Computed values

DD-PBE0 on HSE06 geometries run on zircon-type ZrSiO4, La at the Zr position (La_Zr), charge 0, spin 1/2, about C1 symmetry, nucleus: La with 8 O at 2.32 to 2.48 Å, part of the defect, 4.87 Å from the atom with the most spin (remark: the defect's images may have set the spin's place) finished: spin density integrated over the atom's Voronoi cell = 0.004 electrons
PBEsol at r2SCAN's lattice run on monoclinic hafnium(IV) oxide, complex of W at the Hf position and a H interstitial (W_Hf–H_i), charge 0, C1 symmetry, local vibrational mode: the 3rd highest of 3, a bend or wag of H across its bond to W finished: harm. freq. = 1011 cm-1
DFT-HSE06 run on zinc-blende gallium monoarsenide, complex of Mg at the Ga position and a H interstitial (Mg_Ga–H_i), most favourable atomic arrangement for each defect charge (remark: the pair may not be bound; a charge isn't stable at this strain) finished: change in charged-state formation energy at EF = VBM, q = -2, hydrostatic ΔV/V = +1.5% = -73 meV, formation energy relative to the unstrained crystal at +2% biaxial strain in the (001) plane, most stable orientation, defect charge -2, Fermi energy at the valence band edge = -405 meV, formation energy at +1% strain under [110] uniaxial stress relative to the unstrained crystal, charge state -2, energetically most favourable orientation, Fermi level at the valence band maximum = -110 meV
DFT-r2SCAN run on amorphous gallium-zinc oxide (1:5 Ga:Zn), O atom (bonded to 4 Zn; 2.23 Å from the defect) at an O vacancy holding two H (charge +2; as one H on metal and a hydroxyl; the missing O was bonded to 4 Zn; nearest metals Zn at 1.9 Å, Zn at 1.9 Å, Zn at 2.3 Å, Zn at 2.9 Å and Zn at 3.1 Å) (remark: not checked against measurements; a learned potential made the glass; without the cell's charged background, about 0.2 eV higher per unit of positive charge; with the core hole its sign may differ) finished: initial-state ΔBE(O 1s) vs. the O mean in the defect-free film = 0.28 eV, initial-state O 1s core-level binding energy shift relative to the same atom in the defect-free structure = 0.21 eV
optB88-vdW//rev-vdW-DF2 run on Rh(hfac)(CO)2 adsorbed on Rh(111) precovered with 5.7 CO per nm², 1.57 nm² cell, hfac: hexafluoroacetylacetonate (remark: the same calculation in rev-vdW-DF2 missed its lab check on clean surfaces) finished: adsorption energy E_ads (negative = bound) = -2.69 eV, ΔΔE_ads vs. clean surface (positive = weaker binding) = 0.72 eV
r2SCAN+rVV10//rev-vdW-DF2 run on Ru(dmbd)(CO)3 adsorbed on Ru(10-15) precovered with 11.8 H per nm², 1.69 nm² cell, dmbd: 2,3-dimethylbutadiene (remark: the same calculation in rev-vdW-DF2 missed its lab check on clean surfaces; an adsorbed state may be short-lived; it may split as it lands) finished: adsorption energy E_ads (negative = bound) = -3.47 eV, ΔΔE_ads vs. clean surface (positive = weaker binding) = 2.13 eV
B3LYP-D4/C-PCM run on TS2 for cleavage of the Ga–N bond of the GaN model cluster GaCl2(H2O)-NH2 by HCl in water, 3 further explicit waters, etchant at 1 mol/L, its parts already together, a path on which the metal first binds the new group; at this point: Ga-N breaks and H transfer finished: Ga(central)–N(leaving) bond length = 2.785 Å, absolute value of the imaginary frequency = 185 cm-1
rev-vdW-DF2 run on MoF6/Mo3Si(110) (Si termination, CH3 precoverage 5.9 nm⁻²), supercell area of 1.35 nm² (remark: the layer rearranges into a higher form than its reference, and a lower one may exist) finished: adsorbate net charge from Bader charge analysis = -1.62 e, adsorption-induced work function change = 0.81 eV, highest adsorbate normal-mode frequency (harmonic approximation) = 642 cm-1
ωB97X-D3(BJ) run on gas-phase reaction of Ir(hfac)(CO)2 with H2O to give IrH(hfac)(OH)(CO)2, hfac: hexafluoroacetylacetonate finished: q_Hirshfeld(Ir) in the product = 0.29 e
harmonic transition-state theory on RPBE//rev-vdW-DF2 run on reaction Al(C2H5)3* → Al(C2H5)2* + C2H5* on Al/Ni-terminated NiAl(110) precovered with 1.2 iPr-amd per nm², 1.64 nm² cell, iPr-amd: N,N'-diisopropylacetamidinate (remark: an earlier saddle may be higher; may be too fast, as any rise to the separated fragments isn't counted) finished: log10 γ (reaction probability per gas-phase collision with the surface, no blocking by the layer, 300 °C) = -29.3
r2SCAN+rVV10 run on a shorted capacitor of tetragonal (P4mm) PbZr0.5Ti0.5O3 (001) between Ni-ended NiAl(001) electrodes, 17 cation planes thick, ending in (Zr,Ti)O2, ordered alloy, CsCl-type NiAl strained to fit the film, abrupt single-domain model (remark: not checked against measurements; carriers spilled into the film in r2SCAN+rVV10, so barriers and fields reflect a pinned band edge, not the interface) finished: zero-field P⊥ of the film-center structure = 73.4 μC cm⁻², D (mid-film) = 71.1 μC cm⁻²
rev-vdW-DF2 run on reaction dmbd* → CH3C(CH)C(CH2)CH3* + H* on Al/Ru-terminated RuAl(110), dmbd: 2,3-dimethylbutadiene (remark: this method missed its lab check) finished: reaction barrier measured from the adsorbed reactant = 0.45 eV, ETS relative to the gas-phase reactant = -1.82 eV
ωB97M-V/SMD//B3LYP-D4 run on TiO2 model cluster Ti(OH)3-OTi(OH)3 at the first transition state of its titanium–oxygen bond cleavage by HF in aqueous medium, 1 further explicit water, etchant at 1 mol/L, a path on which the metal first binds the new group; at this point: Ti-F forms and H transfer finished: bond order (Wiberg) of the Ti–O linkage to the departing fragment = 0.83, IAO charge on the central Ti atom = 1.52 e, intrinsic atomic orbital (IAO) charge of the departing oxygen = -0.71 e, Wiberg index of the developing Ti···F bond = 0.07
HSE06 on r2SCAN geometries run on amorphous indium-gallium oxide (1:2 In:Ga), In atom (bonded to 5 O at 2.07 to 2.33 Å), quenched, defect-free, sample ID 3 (remark: such values missed their lab check, which had only other elements; a learned potential made the glass) finished: nuclear quadrupole interaction constant C_Q(¹¹⁵In) = 286 MHz
LAK ΔSCF on r2SCAN geometries run on amorphous mixed oxide of indium, gallium and zinc in the atomic proportions 1:3:2, metal with a share of the trapped electrons at an O vacancy holding one H (charge -1; with two electrons trapped on metals) (remark: not checked against measurements; a learned potential made the glass; without the cell's charged background, about 0.2 eV higher per unit of positive charge; some sites may ionize in a larger cell; some sites include a lasting rearrangement of the glass; most sites are probably less stable than at charge +1) finished: mean In 3d core-level binding-energy shift over 13 In sites (relative to the In mean in the defect-free film) = -0.48 eV, lowest In 3d binding energy shift among 13 In sites with respect to the In average in the defect-free film = -0.95 eV, Eb(In 3d, highest of 13 In sites) − Eb(In 3d, defect-free film mean) = -0.16 eV, mean In 3d binding energy of the 5 sites bound to 3 O minus that of all In atoms in the defect-free film = -0.55 eV, mean In 3d binding energy of the 8 sites bound to 4 O minus that of all In atoms in the defect-free film = -0.44 eV, mean Zn 2p core-level binding-energy shift over 11 Zn sites (relative to the Zn mean in the defect-free film) = -0.22 eV
HSE06 on r2SCAN geometries run on Ge (Fd-3m), interstitial Ag at the 30° Shockley partial, Burgers vector 1/6⟨112⟩, line along ⟨110⟩, glide plane (111), core structure: glide set, with its core atoms paired along the line, one defect per 16.1 Å of line (remark: the same calculation in r2SCAN missed its lab check in Si; an electronic state is unsure) finished: defect–dislocation interaction energy at defect charge q = +1, with attraction counted as positive = 1.12 eV
rev-vdW-DF2 run on the transition state for diffusion of B into the stepped Ir(211) surface, 1.4 B atoms/nm², between its most stable site up to 2.15 Å deep and that 2.15 to 4.3 Å deep finished: signed vertical distance of B above the clean slab's top atoms = -2.69 Å, nearest B–Ir separation = 2.00 Å, net charge on boron (Bader partitioning) = 0.53 e
DFT-r2SCAN run on cubic boron monoarsenide (F-43m, #216), complex of C at the As position and a H interstitial (C_As–H_i), charge -1, C3v symmetry, local vibrational mode: the highest of 7 found about its light atoms, mainly a stretch of B-H (remark: further local modes may be missing; rough, as the stretch pulls hard on its neighbours) finished: deuterium isotopic shift Δν in the harmonic approximation (D substituted for the defect H) = -561.3 cm-1, harmonic frequency ratio r = ω(H)/ω(D) for deuterium substitution of the defect's hydrogen = 1.350, harmonic frequency shift Δω for ¹⁰B relative to ¹¹B at a boron site 1.21 Å away from the defect's hydrogen = 9.2 cm-1
r2SCAN with HSE06 band edges run on ordered In0.25Al0.75As (P-43m, #215), Ir at the Al position (Ir_Al), alloy with ordered site occupancies (remark: a charge may not be stable) finished: most positive thermodynamically stable charge state = 2 e
DFT-r2SCAN run on alpha-quartz GeO2 (P3121), N on O's site, net spin 2 μB at charge +1 and 1 μB at charge 0 (remark: the same atoms are lower as another defect; this method missed its lab check) finished: (+/0) CTL above the VBM = 0.59 eV, (+/0) CTL below the CBM = 3.63 eV
DFT-HSE06 run on β-gallium sesquioxide (C2/m, #12), complex of Al at the Ga position and Mg at the Ga position (Al_Ga–Mg_Ga), most favourable atomic arrangement for each defect charge (remark: not checked against measurements) finished: (+/0) CTL above the VBM = 0.52 eV, shift per unit pressure of the (+1/0) defect level measured from the valence band edge, ET − EV = -8 meV/GPa, d[EC − ε(+1/0)]/dP = 54 meV/GPa
r2SCAN+rVV10 run on polar orthorhombic (Pca21) HfO2 with Sn on 6.25% of the cation sites, (111) film at -2% biaxial strain, one quasi-random Hf30Sn2O64 cell, uniform polarization reversal with the polar and spacer layers swapping roles (remark: not checked against measurements) finished: ΔE between final and initial polarization states, E_final − E_initial, with dopants kept on their original sites = 0.0 meV per formula unit, ferroelectric polarization Ps along c, half of the total reversal 2P_s = 57.3 μC cm⁻², spontaneous polarisation normal to the film surface, Ps,⊥ = 34.2 μC cm⁻²
PBEsol + non-self-consistent spin-orbit coupling on rescaled r2SCAN geometries run on zirconium trialuminide (I4/mmm, #139), suspended (001)-oriented film, 1.08 nm in thickness,, D0_23, 7-layer slab, both surfaces Al-terminated, cut 2.14 Å above the underlying Al/Zr layer, T = 300 K, transport along [110] (remark: not checked against measurements) finished: ballistic conductance per unit width G/W = 7.90 G₀/nm, ballistic electrical conductance divided by cross-section area = 0.570 ×10¹⁵ S/m², ballistic conductance per unit area relative to bulk = 1.31, σ/σ_bulk (same constant τ) = 1.15
r2SCAN ΔSCF on HSE06 geometries run on SiO2 on the polar faces of 4H-SiC, Si atom (bonded to 3 O at 1.58 to 1.59 Å and 1 F at 1.69 Å; bonded to the added F; 2.6 Å into the amorphous SiO2 from the interface at the Si face (0001) of 4H-SiC) at an O vacancy with added F (charge +1; 0.9 Å into the amorphous SiO2 from the interface at the Si face (0001) of 4H-SiC) in a stack (remark: atoms' shifts narrowly missed their lab check; one small model of the interface; the frozen core made Si's shifts 12% too large in test molecules; includes this model's interface dipole) finished: Si 2p XPS peak shift toward higher binding energy relative to the mean line inside defect-free 4H-SiC = 4.19 eV
DFT-r2SCAN run on Zr at the Mo(110)/Si-terminated 3C-SiC(111) coincidence interface, interfacial solute density of one atom per 0.84 nm², 6:5 surface cells in coincidence at 19.5°, SiC side strained by 2.3% and 0.2% (remark: this method missed its lab check; an idealized interface, with no sites tried inside the SiC) finished: solute-induced change in the work of separation per solute atom in the Rice-Wang model, solute on the Mo side after fracture (negative = embrittling) = -0.08 eV, work of separation with solute minus that without, per area (solute on the Mo side of the fracture) = -0.02 J/m2
r2SCAN+rVV10//rev-vdW-DF2 run on MoO2Cl2 on Si-terminated tetragonal MoSi2(112) in the presence of preadsorbed iodine (5.6 × 10¹⁴ atoms/cm²), supercell area of 1.24 nm² (remark: the same calculation in rev-vdW-DF2 missed its lab check on clean surfaces; the surface itself rearranges; the layer rearranges into a higher form than its reference, and a lower one may exist; the search may have missed a lower arrangement of the layer) finished: adsorption energy E_ads (negative = bound) = -2.14 eV
DD-RSH-CAM run on ordered Ga0.75Al0.25P (P-43m, #215), Ni at the Al position (Ni_Al), alloy with ordered site occupancies (remark: this method missed its lab check on levels) finished: zero-phonon line (ZPL) for electron capture at q = 0 = 2.13 eV, relaxation energy for electron capture in charge state 0 = 0.14 eV, average phonon energy ⟨ħω⟩ for electron trapping at a defect of charge 0 = 37 meV, lower limit on the Huang–Rhys factor for electron capture by a center of charge 0 = 3.9, classical ΔEb for nonradiative electron capture at charge 0 = 6.91 eV, PL band maximum ħω_max for radiative capture of a CBM electron in charge state 0 = 1.99 eV
DD-RSH-CAM run on C-type scandium sesquioxide, Rh at the Sc position (Rh_Sc), site 8a, first coordination shell 6 × O, average site–O distance 2.12 Å finished: nearest-neighbour Rh–O distance, charge state +4 = 1.88 Å, rhodium displacement from the lattice site in the +4 charge state = 0.00 Å, nearest-neighbour Rh–O distance, charge state +2 = 1.95 Å, rhodium displacement from the lattice site in the +2 charge state = 0.00 Å, nearest-neighbour Rh–O distance, charge state +1 = 1.98 Å, rhodium displacement from the lattice site in the +1 charge state = 0.00 Å
r2SCAN ΔSCF on r2SCAN+rVV10 geometries run on pristine Mo(110), C atom (bonded to 3 H and Al) of intact adsorbed AlMeCl2, coverage = 0.89/nm2 (remark: not checked against measurements; at best metastable, as a reacted form is lower; a charge-transfer final state, so the main line may lie higher) finished: core-level C 1s binding-energy shift (relative to C bonded to 3 H and Al in gaseous AlMeCl2, after adding the adsorbate-free surface's work function) = -2.40 eV, final-state (screening) part of the C 1s shift (relative to C bonded to 3 H and Al in gaseous AlMeCl2, after adding the adsorbate-free surface's work function) = -1.98 eV
DFT-r2SCAN run on baddeleyite (zirconium(IV) oxide), complex of N at the O position and Sr at the Zr position (N_O–Sr_Zr), O site (3 × Zr, 2.05–2.16 Å), q = +3 (remark: such values missed their lab check) finished: initial-state ΔBE(O 1s) vs. defect-free crystal (single atom at r = 1.6 Å from defect center) = 4.46 eV, initial-state ΔBE(O 1s) vs. defect-free crystal (single atom at r = 1.7 Å from defect center) = 4.50 eV, initial-state O 1s core-level shift (CLS, binding-energy scale) from the perfect lattice for one atom in the shell 2.9 Å from the defect center, ranked 3rd of the shell's 3 site classes by decreasing value = 0.14 eV, initial-state O 1s core-level binding energy shift relative to the pristine crystal for an atom 2.9 Å from the defect center (2nd highest value among 3 inequivalent site types at that distance) = 0.22 eV, initial-state O 1s ΔBE referenced to the defect-free host (1 atom, distance to defect center 2.9 Å, algebraic maximum over 3 nonequivalent sites at that distance) = 0.95 eV, initial-state ΔBE(O 1s) vs. defect-free crystal (single atom at r = 3.0 Å from defect center) = 0.78 eV
ωB97X-D3(BJ) run on gaseous Sb(NEtMe)2(OH)⁺, doublet, cation of: bis(ethylmethylamido)(hydroxo)antimony finished: zero-point energy = 6.388 eV
ωB97M-V//ωB97X-D3(BJ) run on gas-phase dissociative electron attachment e⁻ + Ti(OMe)4(SMe2) → Ti(OMe)3(SMe2)⁻ (as loosely held pieces) + OCH3 (remark: not checked against measurements) finished: thermochemical threshold at 0 K = 3.70 eV